First-principles data

Q: What does LAK on r2SCAN geometries give for an In atom (bonded to 5 O; 3.87 Å from the defect) at an O vacancy holding one H (charge +1; as H on metal; the missing O was bonded to 3 In; nearest metals In at 2.0 Å, In at 2.3 Å, In at 2.3 Å, Zn at 3.0 Å and In at 3.4 Å) in amorphous In-Zn mixed oxide with a molar In-to-Zn ratio of 5:1 (remark: such values missed their lab check, which had only other elements; a learned potential made the glass)?
A: The C_Q(¹¹⁵In) is 166 MHz.

Task: estimate the HSE06 on r2SCAN geometries result for an In atom (bonded to 4 O; 3.66 Å from the defect) at an O vacancy with one H 2.5 Å away (charge -1; as H on metal; the missing O was bonded to 1 In and 3 Zn; the metals nearest to the vacant site are Zn at 1.5 Å, Zn at 1.7 Å, In at 2.1 Å, Zn at 2.1 Å and Zn at 3.1 Å) in amorphous In-Zn oxide (In:Zn = 1:3) (remark: such values missed their lab check, which had only other elements; a learned potential made the glass; it may ionize in a larger cell; metals trap two of the electrons, and in HSE06 such forms are almost never as stable as charge +1; the sign means little, as η is near 1).
Answer: C_Q(¹¹⁵In) -169 MHz

Task: estimate the r²SCAN result for an In atom (neighbours O at 2.11, 2.13, 2.15, 2.15 and 2.19 Å; H at 1.95 Å; nearest metal In at 2.98 Å; 1.95 Å from the defect) at an O vacancy holding two H (charge +2; as one H on metal and a hydroxyl; the missing O was bonded to 4 In; nearest metals In at 2.1 Å, In at 2.3 Å, In at 2.5 Å, In at 2.6 Å and Ga at 3.3 Å) in amorphous In-Ga-Zn oxide (In:Ga:Zn = 4:1:1) (remark: such values missed their lab check, which had only other elements; a learned potential made the glass; the sign means little, as η is near 1).
Answer: C_Q(¹¹⁵In) 102 MHz and η_Q 0.99

Q: What does LAK on r2SCAN geometries give for an In atom (bonded to 6 O at 2.14 to 2.31 Å) (the higher in coupling of 2 such) in amorphous oxide with a metal composition of In:Ga:Zn = 10:1:1 (quenched structure 7, no defects) (remark: such values missed their lab check, which had only other elements; a learned potential made the glass)?
A: The C_Q(¹¹⁵In) is 243 MHz.

Q: What does HSE06 on r2SCAN geometries give for an In atom (bonded to 6 O; 3.66 Å from the defect) at interstitial H (charge -1; as H on metal; nearest metals Ga at 1.7 Å, In at 2.1 Å, Ga at 2.5 Å, Ga at 3.1 Å and Ga at 3.4 Å) in amorphous In-Ga mixed oxide with a molar In-to-Ga ratio of 1:2 (remark: such values missed their lab check, which had only other elements; a learned potential made the glass; usually not the lowest form at this charge)?
A: The C_Q(¹¹⁵In) is -176 MHz.

Q: What does r2SCAN with semicore states give for an In atom (bonded to 5 O at 2.07 to 2.20 Å) in In2O3 in the amorphous phase (quenched structure 5, no defects) (remark: such values missed their lab check, which had only other elements; a learned potential made the glass)?
A: The C_Q(¹¹⁵In) is 205 MHz.

Q: What does LAK on r2SCAN geometries give for an In atom (bonded to 5 O; 3.99 Å from the defect) at interstitial H (charge +1; as a hydroxyl; nearest metals Zn at 2.3 Å, Zn at 2.5 Å, Zn at 2.5 Å, Zn at 2.6 Å and Ga at 2.8 Å) in amorphous oxide with a metal composition of In:Ga:Zn = 2:1:3 (remark: such values missed their lab check, which had only other elements; a learned potential made the glass)?
A: The C_Q(¹¹⁵In) is 203 MHz.

Q: What does r²SCAN give for an In atom (bonded to 6 O; 3.69 Å from the defect) at an O vacancy (charge 0; the missing O was bonded to 2 In, 1 Ga and 1 Zn; nearest metals In at 1.7 Å, Ga at 1.8 Å, Zn at 2.2 Å, In at 2.4 Å and In at 3.4 Å) in amorphous oxide with a metal composition of In:Ga:Zn = 3:2:1 (remark: such values missed their lab check, which had only other elements; a learned potential made the glass)?
A: The C_Q(¹¹⁵In) is 268 MHz and the η_Q is 0.41.

Q: What does r2SCAN with semicore states give for an In atom (bonded to 4 O at 2.03 to 2.14 Å) in amorphous In-Zn mixed oxide with a molar In-to-Zn ratio of 2:1 (quenched structure 5, no defects) (remark: such values missed their lab check, which had only other elements; a learned potential made the glass; the sign means little, as η is near 1)?
A: The C_Q(¹¹⁵In) is 421 MHz.

Q: What does HSE06 on r2SCAN geometries give for an In atom (bonded to 5 O; to 6 O without the defect; 2.67 Å from the defect) at an O vacancy (charge +2; the missing O was bonded to 3 In and 1 Ga; nearest metals Ga at 2.0 Å, In at 2.3 Å, In at 2.7 Å, In at 2.8 Å and In at 3.1 Å) in amorphous In-Ga mixed oxide with a molar In-to-Ga ratio of 3:1 (remark: such values missed their lab check, which had only other elements; a learned potential made the glass)?
A: The C_Q(¹¹⁵In) is 331 MHz.

Q: What does r²SCAN give for an In atom (bonded to 6 O; 3.72 Å from the defect) at an O vacancy holding one H (charge +1; as H on metal; the missing O was bonded to 1 In and 2 Ga; nearest metals Ga at 1.9 Å, Ga at 2.5 Å, In at 2.6 Å, In at 2.9 Å and Ga at 3.6 Å) in amorphous In-Ga mixed oxide with a molar In-to-Ga ratio of 2:1 (remark: such values missed their lab check, which had only other elements; a learned potential made the glass)?
A: The C_Q(¹¹⁵In) is 165 MHz and the η_Q is 0.63.

Task: estimate the HSE06 on r2SCAN geometries result for an In atom (bonded to 6 O; 3.70 Å from the defect) at an O vacancy (charge 0; the missing O was bonded to 1 In, 1 Ga and 2 Zn; nearest metals Ga at 1.4 Å, Zn at 1.6 Å, Zn at 1.7 Å, In at 2.7 Å and Zn at 3.3 Å) in amorphous oxide with a metal composition of In:Ga:Zn = 5:1:6 (remark: such values missed their lab check, which had only other elements; a learned potential made the glass).
Answer: C_Q(¹¹⁵In) 264 MHz